According to LDA, neutral V_Al (site 2 of 2) in Ga2Al3N5 in C2/m (40-atom supercell, referenced to the pure elements) (remark: doubtful: it includes the strain energy of another functional's geometry) has a defect formation energy of 7.3 eV.

According to r2SCAN, neutral Ta_W (site 2 of 6) in TaNbW14 in Cmmm (32-atom supercell, referenced to the pure elements) has a defect formation energy of -0.3 eV.